Simulation summary

Calculations on initially bare Cu(111), after adsorbing 18.2 S per nm² (0.66 nm² cell) with RPBE//r²SCAN+rVV10 (remark: a rebuilt layer, which a real surface needn't reach; r2SCAN+rVV10 missed its lab check on level shifts) yield a work function Φ of 5.39 eV and a change in surface work function compared with the surface before modification of 0.73 eV.

Calculations on coherently strained Os on Ni(110) (1 ML) with r²SCAN+rVV10 yield a work function Φ of 5.20 eV, a minimum first-layer–substrate Ni distance of 2.45 angstrom, a mean Bader charge per first-layer atom of -0.12 e, a layer-resolved Hirshfeld spin moment per atom of the top layer, absolute value of 0.58 Bohr magnetons and a d-band center of the top layer relative to the Fermi level of -1.85 eV.

With GGA-PBEsol, we obtain for a free-standing 0.71 nm thick (100) film of CoAl (Pm-3m) (5 atomic layers, both faces Al-terminated) (remark: this method missed its lab check on elements' work functions) a work function of 3.68 eV.

With rev-vdW-DF2, we obtain for NH adlayer on the Al/Ru-terminated RuAl(110) surface (1.01 nm² surface supercell) a φ (coverage 7.9 nm⁻²) of 3.48 eV, a q<sub>Bader</sub> per adsorbate (average, 7.9 nm⁻²) of -1.11 e, a φ (coverage 9.9 nm⁻²) of 3.32 eV, a q<sub>Bader</sub> per adsorbate (average, 9.9 nm⁻²) of -1.10 e, a φ (coverage 11.8 nm⁻²) of 2.98 eV and a q<sub>Bader</sub> per adsorbate (average, 11.8 nm⁻²) of -1.06 e.

Calculations on a free-standing 0.47 nm diameter [110] nanowire of tetragonal AlTi (P4/mmm, No. 123) (indices of the four-atom cell, 3 atoms per repeat, as Al2Ti) with r²SCAN (remark: this method missed its lab check on elements' work functions; the relaxation wasn't fully converged; magnetic here, unlike the bulk, perhaps spuriously) yield a work function of 4.04 eV.

Calculations on a free-standing 1.8 nm thick (111) film of Co (Fm-3m) (9 atomic layers) with r²SCAN on rescaled PBEsol geometries (remark: this method missed its lab check on elements' work functions) yield a work function of 5.08 eV.

With r²SCAN+rVV10, we obtain for pseudomorphic Rh on Hf(0001) (3 monolayers) (remark: the slab's magnetism may be an artefact) a work function Φ of 4.50 eV, a minimum first-layer–substrate Hf distance of 2.61 angstrom, a layer-resolved Hirshfeld spin moment per atom of the top layer, absolute value of 1.46 Bohr magnetons and a d-band center of the top layer relative to the Fermi level of -1.61 eV.

Calculations on a free-standing 0.84 nm thick (0001) film of hexagonal Si<sub>2</sub>V (P6<sub>2</sub>22, No. 180) (4 ML thick) with r²SCAN (remark: this method missed its lab check on elements' work functions; magnetic here, unlike the bulk, perhaps spuriously) yield a work function of 4.04 eV.

With rev-vdW-DF2, we obtain for one Fe atom on a free-standing trigonal-prismatic (1H) TaS<sub>2</sub> monolayer missing one S atom from its upper face (adatom arriving from the upper side, at its relaxed position, 47-atom periodic layer) a work function of the atom-bearing side of 5.79 eV.

Calculations on a free-standing 1.02 nm thick (100) film of cubic RuSi (Pm-3m, No. 221) (7-atomic-layer slab with two Si-terminated surfaces) with PBEsol on rescaled r²SCAN geometries (remark: this method missed its lab check on elements' work functions) yield a work function of 5.18 eV.

With RPBE on rescaled r²SCAN geometries, we obtain for a free-standing 0.92 nm diameter [10-10] nanowire of hexagonal MoP (P-6m2, No. 187) (26 atoms per unit cell, composition Mo<sub>13</sub>P<sub>13</sub>) (remark: this method missed its lab check on elements' work functions) a work function of 4.20 eV.

With r²SCAN+rVV10, we obtain for initially bare CoSi2(111), ending in a Si-Co-Si trilayer, after adsorbing 12.8 H per nm² (surface unit cell of 1.10 nm²) a work function Φ of 4.75 eV and a change in surface work function compared with the surface before modification of -0.58 eV.

With PBEsol on rescaled r²SCAN geometries, we obtain for a free-standing 1.89 nm thick (110) film of RhAl (Pm-3m) (9 atomic layers) (remark: this method missed its lab check on elements' work functions) a work function of 4.98 eV.

Calculations on Cu grown pseudomorphically on the clean (100) surface of cubic TaN (1 ML) with r²SCAN+rVV10 (remark: depends on the slab's thickness, as the crystal is unstable; includes a change of the substrate itself; a soft, vacancy-free slab, unlike the real crystal; the slab's layers can slide, which moves energies by 0.2 eV) yield a work function Φ of 4.69 eV, a minimum first-layer–substrate N distance of 2.22 angstrom, a mean Bader charge per first-layer atom of -0.12 e, a layer-resolved Hirshfeld spin moment per atom of the top layer, absolute value of 0.00 Bohr magnetons and a d-band center of the top layer relative to the Fermi level of -2.29 eV.

With rev-vdW-DF2, we obtain for an adlayer of SiH3 on Mo(110) (1.12 nm² cell) a φ (coverage 0.9 nm⁻²) of 4.77 eV, a q<sub>Bader</sub> per adsorbate (average, 0.9 nm⁻²) of -0.50 e, a φ (coverage 1.8 nm⁻²) of 4.68 eV, a q<sub>Bader</sub> per adsorbate (average, 1.8 nm⁻²) of -0.46 e, a φ (coverage 2.7 nm⁻²) of 4.66 eV and a q<sub>Bader</sub> per adsorbate (average, 2.7 nm⁻²) of -0.46 e.

With r²SCAN+rVV10, we obtain for pseudomorphic Ta on Rh(111) (1 monolayer) (remark: the slab's magnetism may be an artefact) a work function Φ of 5.57 eV, a minimum first-layer–substrate Rh distance of 2.73 angstrom, a mean Bader charge per first-layer atom of 0.37 e, a layer-resolved Hirshfeld spin moment per atom of the top layer, absolute value of 0.00 Bohr magnetons and a d-band center of the top layer relative to the Fermi level of 0.91 eV.

Calculations on an adlayer of CN on Si-terminated MnP-type RhSi(011) (axes b < a < c) (1.58 nm² cell) with rev-vdW-DF2 (remark: the surface itself rearranges; at best metastable in rev-vdW-DF2) yield a φ (coverage 11.4 nm⁻²) of 8.91 eV and a q<sub>Bader</sub> per adsorbate (average, 11.4 nm⁻²) of -0.68 e.

With r²SCAN on rescaled PBEsol geometries, we obtain for a free-standing 0.9 nm thick (111) film of Pt (Fm-3m) (4 atomic layers) (remark: this method missed its lab check on elements' work functions) a work function of 5.76 eV.

Calculations on an inhibitor layer of C6H6 (bound by C6H6 → C6H5* + ½ H2) on W(110) (clean surface) (surface cell area 1.48 nm², 0.7 molecules nm⁻²) with r²SCAN+rVV10 yield a work function Φ of 4.45 eV.

With r²SCAN+rVV10, we obtain for Nb grown pseudomorphically on monolayer WSe<sub>2</sub> (3 ML) a work function Φ of 4.13 eV, a minimum first-layer–substrate Se distance of 2.61 angstrom, a mean Bader charge per first-layer atom of 0.49 e, a layer-resolved Hirshfeld spin moment per atom of the top layer, absolute value of 0.62 Bohr magnetons and a d-band center of the top layer relative to the Fermi level of 0.91 eV.

With r²SCAN, we obtain for a free-standing 1.95 nm thick (100) film of cubic AlIr (Pm-3m, No. 221) (13-atomic-layer slab with two Al-terminated surfaces) (remark: this method missed its lab check on elements' work functions; the relaxation wasn't fully converged; magnetic here, unlike the bulk, perhaps spuriously) a work function of 4.23 eV.

Calculations on a free-standing 0.44 nm thick (111) film of cubic Rh (Fm-3m, No. 225) (2 ML thick) with RPBE on rescaled r²SCAN geometries (remark: this method missed its lab check on elements' work functions; the relaxation wasn't fully converged) yield a work function of 4.99 eV.

With rev-vdW-DF2, we obtain for Mo/N-terminated β-Mo<sub>2</sub>N(001) covered with atomic bromine (1.08 nm² surface supercell) (remark: lies above a mixture of thinner and denser layers in rev-vdW-DF2) a φ (coverage 10.2 nm⁻²) of 5.39 eV and a q<sub>Bader</sub> per adsorbate (average, 10.2 nm⁻²) of -0.34 e.

With r²SCAN, we obtain for a free-standing 1.32 nm diameter [100] nanowire of Nb (Im-3m) (25 atoms per repeat) (remark: this method missed its lab check on elements' work functions; magnetic here, unlike the bulk, perhaps spuriously) a work function of 3.98 eV.